formula, case, functional, remark, Zr 3d5/2 relative binding energy (substrate line set to zero) [eV]
bare monoclinic ZrO2(-111), "surface Zr atom (bonded to 5 O, and to I of the adsorbate; 0.8 Å below the adsorbate-free surface's top heavy atom) beside reacted TiI4 (split into I3Ti (on O and Zr) and I (on Zr)), coverage 0.75 per nm²", PBEsol ΔSCF on r²SCAN+rVV10 geometries, "its lab check passed, but had no case like this; other products may be lower; less sure for a transition metal in a compound", -0.16